Calculated properties

Calculations on orthorhombic Hf₃GaC in Cmcm, No. 63 with r2SCAN, intrinsic part, bands filled at 300 K yield a r²SCAN intrinsic SHC for a spin current polarized along its flow direction of 59 ħ/e S/cm and a σSH (r2SCAN) of -136 ħ/e S/cm.
With r2SCAN+rVV10, we obtain for orthorhombic CdBi₂ in Pnnm, No. 58 a volume per atom of 30.5 Å³/atom.
With r²SCAN, we obtain for orthorhombic Na₂CuP in Cmcm, No. 63 a ΔEf of -0.48 eV per atom.
Calculations on rhombohedral Ni₅O₈ in R-3m, No. 166 with r2SCAN+U yield a calculated VBM–CBM gap of 0.95 eV.
Calculations on orthorhombic BaAu₂GeS₄ in I222, No. 23 with r2SCAN+rVV10 yield a magnetization M of 0.00 μ_B/atom.
Calculations on alpha-MoB with G0W0@r2SCAN yield a hot-electron lifetime at 2 eV (G0W0) of 6.2 fs, a G₀W₀ IMFP for 2 eV electrons of 2.1 nm, a G₀W₀ IMFP for 5 eV electrons of 0.9 nm, a G0W0 quasiparticle lifetime of holes 2 eV below the Fermi level of 10.9 fs and a hole IMFP at 2 eV (G0W0) of 5.2 nm.
Calculations on orthorhombic TlY₂CuSe₄ in Cmcm, No. 63 with HSE yield a volume per atom of 25.9 Å³/atom.
With r²SCAN, we obtain for Sc4GeS2 in I4/mmm a magnetization M of 0.00 μ_B/atom.
With an index that was given by hand, we obtain for orthorhombic Sr₂RhO₃ in Immm, No. 71 (gap: HSE06) (remark: with an index that was given by hand) a mask ΔBF between two pitches of 21.0 nm, a thickness needed to block 193 nm light to OD 3 of 219 nm, a dense L/S contrast of the mask of 100 %, an index of refraction of the film at 193 nm of 2.55 and a thin-film extinction coefficient (k) at λ = 193 nm of 0.47.
Calculations on monoclinic BiS₂ in C2/m, No. 12 (temperature: 600, bands: hse06, doping: 19) with Boltzmann transport at a constant relaxation time (r2SCAN's bands fitted to HSE06's, with spin-orbit coupling) yield a thermopower at n = 10¹⁹ cm⁻³ and T = 600 K within the constant scattering time approximation of -360 uV/K, an electron inertial (conductivity) effective mass at 600 K for n = 10¹⁹ cm⁻³ of 0.57 m_0, an electron Fermi-surface complexity factor (carrier density 10¹⁹ cm⁻³, T = 600 K) of 1.7, an n-type PF_max (600 K, τ = 10 fs) of 20.9 μW/(cm K²), a (S²σ)_max for electron doping along the highest-PF axis (CRTA, τ = 10 fs, T = 600 K) of 35.3 μW/(cm K²) and a best-to-worst-axis S²σ ratio at 600 K, at the electron concentration that maximises the best-axis S²σ of 5.2.
Calculations on tetragonal Ag₂GaBS₄ in I-4, No. 82 with phonons at Γ and the response to a field (r2SCAN+rVV10) yield a total (electronic + ionic) dielectric constant passed to AMSET of 9.2 and an effective phonon energy for polar optical scattering of 36 meV.
With r2SCAN+U, we obtain for monoclinic Y₅Mo₂O₁₂ in C2, No. 5 a r2SCAN+U BTE phonon MFP at 50% thermal conductivity accumulation at room temperature of 10.6 nm and a relative weight of four-phonon processes in the scattering of heat-conducting phonons at room temperature (r2SCAN+U Boltzmann transport) of 7.5 %.
With r2SCAN+rVV10, we obtain for hexagonal BaCu in P6₃/mmc, No. 194 (wavelength: 633, thickness: 10) a smallest eigenvalue of the plasma frequency tensor of 2.70 eV, a middle principal plasma frequency normalised by the highest of 1, a R at 633 nm of 68 %, a negative of the ratio of the real to the imaginary part of the permittivity at 633 nm of 1.07, a CIELAB lightness of 80 and an a* (redness/greenness) of 4.
Calculations on orthorhombic SrMg₅Sn₂ in Immm, No. 71 with r²SCAN yield a volume per atom of 26.5 Å³/atom.
Calculations on Ti₃GeC₂ MAX phase with r²SCAN yield a λ⟨ω²⟩ (r2SCAN, with any SOC correction) of 490 meV² and a logarithmic average phonon frequency ω_log of 29.9 meV.
With r2SCAN+rVV10, we obtain for orthorhombic Cu₂SnTeS₂ in Cmc2₁, No. 36 a ΔEf of -0.30 eV per atom.
Calculations on the (10-13) surface of trigonal YCu₂P₂ in P-3m1, No. 164 with r²SCAN yield a surface energy γ of 0.89 J/m^2.
Calculations on monoclinic SiPN₃ in P2₁, No. 4 with r2SCAN with independent particles and HSE06's gap, at long wavelengths yield an independent-particle birefringence Δn in the long-wavelength limit of 0.097 and an independent-particle refractive index in the long-wavelength limit of 1.94.
Calculations on the (11-22) surface of YMn2O6 in P-31m with r²SCAN yield a surface energy γ of 1.09 J/m^2.
With r2SCAN+rVV10, we obtain for orthorhombic ZrBi₂ in Pnnm, No. 58 a shear modulus G of 44 GPa and a modulus of elasticity of 111 GPa.
With r²SCAN, we obtain for the (31-42) surface of Al3O3(PO4) in R3m (remark: may be polar) a surface energy γ of 1.92 J/m^2.
With HSE, we obtain for Cs2Ti4O9 in C2/m a calculated direct band gap of 4.84 eV and a calculated electronic band gap Eg with SOC included of 4.74 eV.
With r2SCANh, we obtain for orthorhombic CdInAsS in Pca2₁, No. 29 a static εr of 11.1.
With r²SCAN, we obtain for monoclinic CuMnGaSe₃ in Cc, No. 9 a theoretical density of 5.15 g cm⁻³, an energy above the convex hull of competing phases of 21 meV per atom and a cohesion energy of 3.60 eV per atom.